{"compound": "ZnSiPSb", "space_group": "I2_12_12_1, No. 24", "method": "PET-OMAD-S+D3(BJ) (machine-learned potential)", "mean atomic volume [Å³/atom]": 21.8}
{"compound": "Si2GeSn", "space_group": "P3m1, No. 156", "system": "biaxial ε_∥ = -2%, (10-10) plane", "method": "GGA-PBEsol", "mean atomic volume [Å³/atom]": 23.3}